Simulation summary

| Crystal | Symmetry | Case | Method | Remark | Result |
|---|---|---|---|---|---|
| amorphous In-Ga-Zn oxide (In:Ga:Zn = 1:3:2) | - | Ga atom (neighbours O at 1.82, 1.84, 1.84 and 1.86 Å; nearest metal Zn at 2.99 Å; 4.45 Å from the defect) at an O vacancy (charge +1; the missing O was bonded to 2 Ga and 2 Zn; nearest metals Zn at 1.4 Å, Ga at 1.8 Å, Zn at 2.3 Å, Ga at 2.3 Å and Ga at 3.4 Å) | r²SCAN | not checked against measurements; a learned potential made the glass; this method's Ga and In couplings were 30 to 70% too small in two measured radicals; the isotropic part lacks core polarization; this form is never the stable one in HSE06 | Ga-69 isotropic HFCC 54.3 MHz; smallest-magnitude principal component of the ⁶⁹Ga HFC tensor 52.0 MHz; principal ⁶⁹Ga hyperfine coupling constant of intermediate magnitude 52.3 MHz; principal ⁶⁹Ga hyperfine coupling constant of largest magnitude 58.5 MHz |
| reaction Hf(N(CH3)2)4(g) + SiH4(g) → Hf(N(CH3)2)3(SiH3)(g) + HN(CH3)2(g) | - | - | PW6B95-D3(BJ)//ωB97X-D3(BJ) | not checked against measurements | H(products) − H(reactants) at 298 K 76.5 kJ mol⁻¹ |
| metathesis reaction SiBr4 + Al(CH3)2Cl → SiBr3Cl + Al(CH3)2Br in the gas phase | - | - | transition-state theory with Eckart tunneling on PBE0-D3(BJ)//ωB97X-D3(BJ) | not checked against measurements | log10 k at 100 °C (high-pressure limit, k in cm³ molecule⁻¹ s⁻¹) -22.9; log10 k at 200 °C (high-pressure limit, k in cm³ molecule⁻¹ s⁻¹) -21.2; log10 k at 300 °C (high-pressure limit, k in cm³ molecule⁻¹ s⁻¹) -20.1; log10 k at 400 °C (high-pressure limit, k in cm³ molecule⁻¹ s⁻¹) -19.3 |
| gaseous Co(MeCp)(CO) | - | name: carbonyl(methylcyclopentadienyl)cobalt | ωB97M-V//ωB97X-D3(BJ) | - | cobalt 3d content of the orbital vacated by vertical electron removal 93 %; carbon 2p content of the orbital vacated by vertical electron removal 5 %; root-mean-square orbital radius r_rms of the electron removed by vertical ionization 0.9 Å |
| amorphous InGaZnO_x (In/Ga/Zn molar ratio 1/1/4) | - | O atom (neighbours Ga at 1.85 Å (which has 4 O), Zn at 1.99 Å (4 O), Zn at 2.06 Å (4 O), Zn at 2.40 Å (4 O); 2.82 Å from the defect) at an O vacancy (charge 0; the missing O was bonded to 2 Ga and 1 Zn; nearest metals Ga at 1.4 Å, Ga at 1.6 Å, Zn at 1.7 Å, Ga at 3.1 Å and Ga at 3.5 Å), convolved with a 1 eV broadening function, energies calibrated on the observed peak of ZnO | r²SCAN with a full core hole | not checked against measurements; a learned potential made the glass | oxygen K-edge photoabsorption cross section at peak 1 of 4 1.10 Mb; maximum cross-section σ_max of O K-edge absorption peak 2 of 4 0.96 Mb; oxygen K-edge X-ray absorption cross section at peak 3 of 4 0.48 Mb; oxygen K-edge X-ray absorption cross section at peak 4 of 4 0.45 Mb |
| freestanding Al2O3 thin film with (001) surfaces and 6 cation layers derived from the bulk θ structure (C2/m) | - | 11.8 × 2.9 × 5.6 Å cell setting, 2×1 lateral supercell, uptake of 2 NH3 per 34 Å² of each surface | r²SCAN+rVV10 | not checked against measurements | average cation Bader charge in cation layer 1 from the surface (averaged over both surfaces) 2.50 e; average cation Bader charge in cation layer 2 from the surface (averaged over both surfaces) 2.50 e; average cation Bader charge in cation layer 3 from the surface (averaged over both surfaces) 2.50 e |
| anatase titania | - | platinum replacing titanium | r²SCAN | - | shortest Pt–O separation, defect charge +1 1.94 Å; magnitude of the Pt displacement from its lattice site for defect charge +1 0.01 Å; shortest Pt–O separation, defect charge -2 1.92 Å; magnitude of the Pt displacement from its lattice site for defect charge -2 0.80 Å |
| monoclinic HfO2 | P21/c | La on Hf's site, charge +2, spin 3/2, about C1 symmetry, nucleus: O with 3 Hf at 2.13 to 2.28 Å and 1 O at 2.37 Å, with the most spin | PBEsol on HSE06 geometries | a lower, rearranged state exists | ¹⁷O isotropic hyperfine coupling constant -6.48 MHz; ¹⁷O dipolar hyperfine coupling T (A∥ = a_iso + 2T) -24.7 MHz; electric quadrupole interaction constant eQV_zz/h of O-17 -7.82 MHz; ∫(ρ↑ − ρ↓) dV over the atom's Voronoi cell 0.506 electrons |